Calculated properties

Calculations on the cubic NaF(100)/cubic CsF(100) heterojunction with r²SCAN+rVV10 with HSE06 band edges yield a valence band lineup (film measured from the substrate) of -0.854 eV and a conduction band lineup (film measured from the substrate) of 0.636 eV.